formula; system; method; remark; per-cell infrared absorption intensity for light polarized normal to the surface [km/mol]
α-cristobalite SiO2(101) with 4.9 single silanols per nm²; "band of the Si-O stretch of OH bonded to Si (mixed with the bend of OH bonded to Si; motion of the slab's own bonds; the lower in wavenumber of 2 such; 2 modes per cell) at the reacting site after the step Hf-O-H* + HfCl4 → Hf-O-HfCl3* + HCl (earlier: HfCl4 binds at O-H and loses Cl as HCl, then H2O replaces the grafted group's Cl with OH, releasing HCl (three times)), 1.6 nm² cell"; r2SCAN+rVV10; "not checked against measurements; the product may have lower forms"; 33